Simulation summary

With DFT-PBEsol, we obtain for W-substituted CaTiO₃ perovskite (1 W replacing Ti, 1 Ca vacancy, 8-f.u. cell) (most stable configuration found, fully relaxed, P1 symmetry, pseudocubic a ≤ b ≤ c) (remark: not checked against measurements; the perovskite cell's tilts and polarity may come from its cation order; the cell is polar, so this may be a frozen ferroelectric's response; includes local shifts around the defects) an ionic polarization calculated from formal charges of 12.9 μC/cm². With DFT (LDA), we obtain for perovskite SrTiO3 with 1 In for Ti and 1 Nb for Ti in 8 formula units (lowest arrangement found, stress-free, space group P1, pseudocubic axes a ≤ b ≤ c) (remark: the same calculation in r2SCAN+rVV10 missed its lab check; the cell is polar, so this may be a frozen ferroelectric's response; omits the quantum motion that keeps real SrTiO3 non-polar) a soft-mode frequency along the a axis of 126 1/cm, a soft-mode frequency (E ∥ b) of 28 1/cm, a soft-mode wavenumber along c of 28 1/cm, a soft-mode dielectric strength normalised to the sum over all polar phonons (E ∥ a) of 0.18, a fractional soft-mode contribution to ε_ion along b of 0.70 and a soft-mode fraction of the ionic dielectric constant along c of 0.75. Calculations on the reaction HCOOH* → HCO* + OH* on Ir(211) precovered with 1.6 (Cp) per nm² (1.82 nm² cell) with r²SCAN+rVV10//rev-vdW-DF2 (remark: not checked against measurements) yield a reaction energy for separately adsorbed reactants and products of -0.92 eV. Calculations on an In atom (bonded to 5 O; 3.54 Å from the defect) at interstitial H (charge +1; as a hydroxyl; nearest metals In at 2.5 Å, In at 2.5 Å, In at 2.8 Å, In at 3.0 Å and In at 3.1 Å) in amorphous In-Ga mixed oxide with a molar In-to-Ga ratio of 2:1 with DFT-r2SCAN (remark: not checked against measurements; a learned potential made the glass; without the cell's charged background, about 0.2 eV higher per unit of positive charge; with the core hole its sign may differ) yield an In 1s binding energy shift in the initial-state approximation, relative to the In mean in the pristine film of 0.20 eV and an In 1s binding energy shift in the initial-state approximation, relative to the same atom without the defect of 0.16 eV.